First-principles data

Task: estimate the RPBE//rev-vdW-DF2 result for the reaction Ru(dmbd)(CO)3* → Ru(dmbd)(CO)2* + CO* on Ru(10-15) precovered with 5.9 O per nm² (1.69 nm² cell, dmbd: 2,3-dimethylbutadiene) (remark: the search may have missed a lower arrangement of the layer; the clean surface was searched harder than the layer; it binds differently on the clean surface).
Answer: transition-state destabilization relative to the clean surface, both energies referenced to the gas (positive = less stable) 1.51 eV